DFT results

Task: estimate the r2SCAN+rVV10 result for the (110) facet of B1 cadmium(II) oxide (6.6 Å thick film) (remark: doubtful: it includes the strain energy of another functional's geometry).
Answer: γ$_{surf}$ 1.67 J/m^2
In experiments on CdO (Fm-3m), the mean surface energy is 0.5 J/m² (rough surface enthalpy from heat of dissolution of powder, heat of solution calorimetry).

Task: estimate the DFT (r2SCAN) result for the (110) facet of magnesia (10.4 Å thick film).
Answer: conduction band minimum below the vacuum level 2.14 eV
When MgO (Fm-3m) is measured, the electron affinity is 1.2 eV.